We ran r²SCAN on Sn3Si3Ge8 (space group Cm) and found that its energy of mixing from Sn3Ge4 and Si3Ge4 in the C2/m structure is 30.16 meV/atom.